Simulation summary

Pd3Ag (Cmmm) / DFT-r2SCAN / width of the energy range where the principal components of Re ε differ in sign: 0.00 eV / ⟨ε2^inter⟩ (800–2500 nm): 33